Simulation summary

crystal  system  functional  remark  result
α-cristobalite SiO2(101) with 4.9 Q³ silanols/nm²  N atom (in C3H10N, which has no bond to the surface; bonded to 2 H and 2 C; donating 2 H bonds to O) of reacted HNEtMe (turned into C3H10N (with H from the slab, with no bond to the surface)), 0.61 nm⁻² coverage  r²SCAN+rVV10  other products may be lower  shortest bond length N-H 1.02 Å; longest bond length N-H 1.12 Å; shortest bond length N-C 1.47 Å; longest bond length N-C 1.49 Å; shortest hydrogen-bond length from H to its acceptor (donated to O) 1.43 Å; height above the adsorbate-free surface's top heavy atom 1.3 Å
AlN(10-10), with one NH2 on each top Al and one H on each top N  surface N atom (bonded to 2 H and Al, and to Al of the adsorbate; donating 2 H bonds to N; level with the adsorbate-free surface's top heavy atom) beside the adsorbed product of the step N-H* + AlEt3 → N-AlEt2* + C2H6, coverage 1.08 per nm²  r²SCAN+rVV10  the product may have lower forms  shortest bond length N-H 1.02 Å; longest bond length N-H 1.03 Å; bond length N-Al 1.88 Å; bond length N-Al (to the adsorbate) 1.96 Å; shortest hydrogen-bond length from H to its acceptor (donated to N) 2.15 Å
amorphous Si3N4 with 4.3 NH2 and 4.3 NH per nm²  surface N atom (bonded to 2 H and Si, and to Si of the adsorbate; donating an H bond to N; 0.1 Å above the adsorbate-free surface's top heavy atom) beside intact adsorbed Si2Cl6, coverage 0.86 per nm²  r²SCAN+rVV10  one small patch, and a learned potential made the glass; the surface is metastable, as it has a lower form  shortest bond length N-H 1.02 Å; longest bond length N-H 1.04 Å; bond length N-Si 1.84 Å; bond length N-Si (to the adsorbate) 1.87 Å; hydrogen-bond length from H to its acceptor (donated to N) 2.13 Å
amorphous HfO2 with 6.7 OH per nm²  N atom (bonded to 2 H and C, and to Hf of the surface; donating an H bond to O) of intact adsorbed aniline, coverage 0.84 per nm²  r²SCAN+rVV10  one small patch, and a learned potential made the glass  shortest bond length N-H 1.01 Å; longest bond length N-H 1.03 Å; bond length N-C 1.42 Å; bond length N-Hf (to the surface) 2.46 Å; hydrogen-bond length from H to its acceptor (donated to O) 1.86 Å; height above the adsorbate-free surface's top heavy atom -0.8 Å
Si(100)-(2×1), with one NH2 and one H on each dimer, and every NH2 on the same side of the row  surface N atom (bonded to 3 H and Si; donating an H bond to Cl, donating an H bond to N; level with the adsorbate-free surface's top heavy atom) beside reacted HCl (split into Cl (with no bond to the surface) and H (on N)), coverage 0.85 per nm²  r²SCAN+rVV10  other products may be lower  shortest bond length N-H 1.02 Å; longest bond length N-H 1.07 Å; bond length N-Si 1.87 Å; hydrogen-bond length from H to its acceptor (donated to N) 2.17 Å; hydrogen-bond length from H to its acceptor (donated to Cl) 1.92 Å